Simulation summary

CaNi2Ga [P63/mmc] was studied in DFT (PBEsol), where its electrical resistivity at 300 K equals 11.9 micro-ohm cm.
Within DFT (PBEsol), rhombohedral BiFeLa₃ [R3m] (+2% isotropic strain within the (0001) plane) is found to have a volume of 28.8 A^3/atom.